r2SCAN predicts that CsRbK₂ZnAs₂ [R3m, No. 160] has a computed Eg of 1.0 eV. PBEsol predicts that SrMnIrAs₂ [F222, No. 22] has a computed Eg of 0.0 eV. SOGGA predicts that BaSr5SSe3Te2 [Cm] (-0.8% uniaxial strain along [100]) has a computed Eg of 1.5 eV. HSE06 gives Li₂CdSiSeTe₃ [Cm, No. 8] a computed Eg of 2.0 eV.